Within r2SCAN+rVV10, the Sc(0001)–ZrC(001) (rock salt structure) interface is found to have an equilibrium contact angle of 18 deg.